diamond cubic Si (Fd-3m), Pt on Si's site, charge +1, spin 1/2, about C3v symmetry, nucleus: Si with 4 Si at 2.36 Å, 9.81 Å from the atom with the most spin, mean of 3 alike by hybrid DFT (HSE06) (remark: rough, as it's sensitive to the k-mesh; the isotropic part lacks core polarization) -> isotropic ²⁹Si hyperfine coupling a -2.83 MHz, axial ²⁹Si hyperfine coupling b (A∥ = a + 2b) -1.13 MHz